GGA-PBEsol run on Bi-doped rutile TiO2 with 1 Bi replacing Ti and 1 interstitial H per 16 formula units, lowest arrangement found, stress-free, space group P1, the ideal rutile cell's axes a ≤ b, single domain at 0 K and fixed strain (remark: the same calculation in r2SCAN+rVV10 missed its lab check; the rutile cell can't hold a distortion that may lower it; a very soft mode makes the permittivity uncertain along one axis; functionals disagree on how polar it is; the cell is polar, so this may be a frozen ferroelectric's response; undoped rutile TiO2 comes out much too soft) finished: minimum principal static relative permittivity = 152, principal static dielectric constant ε2 (ε1 ≤ ε2 ≤ ε3) = 204, largest principal static dielectric constant = 650
HSE06 run on Cl on O's site in amorphous In-Ga-Zn oxide (In:Ga:Zn = 1:3:2), mean over sites (remark: a learned potential made the glass; not checked against measurements; a lower hop is often missed; one hop doesn't show how mobile it is) finished: lowest single-jump migration energy of Cl (charge +1) = 1.41 eV
LDA on r²SCAN+rVV10 geometries run on La substituting for Hf at the 180° domain wall on (010) in ferroelectric orthorhombic (Pca2_1) Hf0.5Zr0.5O2, with the tetragonal pattern kept and the polar layers in register, cations ordered in planes that alternate along c, at -2% biaxial strain across the polar axis, charge -1, defect at (0, 0, 0) of the non-polar parent's cell, one defect per 53 Å² of wall, wall moving with oxygen staying in its cation tetrahedron (remark: not checked against measurements; the wall slides freely from some places; uncorrected for its images' field, which can attract the wall) finished: largest overall uphill energy for the domain wall to get past the defect, easier of the two directions = 0.648 eV, overall energy barrier for the domain wall to pass the defect, harder direction = 0.687 eV
r²SCAN run on interstitial boron at the Σ3 (111)[1-10] symmetric tilt GB in NiAl (CsCl structure type), one solute atom per 0.57 nm² (remark: not checked against measurements; the fracture surfaces are metastable) finished: ΔW_sep per solute atom (Rice-Wang), as-cleaved solute site, negative for embrittlement = -1.09 eV, change in work of separation per area, solute retained at the site exposed by cleavage = -0.31 J/m², free-surface segregation energy of an interstitial solute in bulk NiAl, solute at its post-cleavage position without relocation (negative if favourable) = -2.60 eV